DFT results

## gas-phase dissociation MeOCH2CH2OMe → CH3OCH2CH2O + CH3, parent molecule: 1,2-dimethoxyethane
r2SCAN-D4//ωB97X-D3(BJ) results
remark: not checked against measurements
ΔE_diss(0 K): 3.11 eV

## gas-phase dissociation SiMe2(NC4H8) → SiMe2 + NC4H8, ligand: pyrrolidino
B2GP-PLYP-D3(BJ)//ωB97X-D3(BJ) results
remark: not checked against measurements
ΔE_diss(0 K): 2.96 eV

## removal of one iodine atom from an isolated AlBrI molecule to leave AlBr
PBE0-D3(BJ)//ωB97X-D3(BJ) results
remark: not checked against measurements
ΔE_diss(0 K): 1.78 eV

## the gas-phase dissociation ZnCp2 → ZnCp + Cp
r2SCAN-D4//ωB97X-D3(BJ) results
remark: not checked against measurements
ΔE_diss(0 K): 2.38 eV

## the gas-phase dissociation NiOBr → NiBr + O
r2SCAN-D4//ωB97X-D3(BJ) results
remark: not checked against measurements; the double hybrid and the other functionals disagree
ΔE_diss(0 K): 4.18 eV

## removal of one oxygen atom from an isolated WO2I molecule to leave WOI
r2SCAN-D4//ωB97X-D3(BJ) results
remark: not checked against measurements
ΔE_diss(0 K): 7.32 eV

## AlCl(OH2) → AlCl + H2O (gas phase)
PBE0-D3(BJ)//ωB97X-D3(BJ) results
remark: not checked against measurements
ΔE_diss(0 K): 0.33 eV

## removal of one fluorine atom from an isolated WF2Cl3 molecule to leave WFCl3
ωB97M-V//ωB97X-D3(BJ) results
remark: not checked against measurements
ΔE_diss(0 K): 4.52 eV

## gas-phase dissociation AlCl2(StBu) → AlCl(StBu) + Cl
ωB97M-V//ωB97X-D3(BJ) results
remark: not checked against measurements
ΔE_diss(0 K): 5.07 eV

## PH2(SiH3) → PH2 + SiH3 (gas phase)
PBE0-D3(BJ)//ωB97X-D3(BJ) results
remark: not checked against measurements
ΔE_diss(0 K): 2.95 eV

## the gas-phase dissociation Si(nBu)F3 → Si(nBu)F2 + F
r2SCAN-D4//ωB97X-D3(BJ) results
remark: not checked against measurements
ΔE_diss(0 K): 6.89 eV

## gas-phase dissociation Ga(allyl)2 → Ga(allyl) + allyl
CCSD(T)//ωB97X-D3(BJ) results
remark: not checked against measurements
ΔE_diss(0 K): 0.64 eV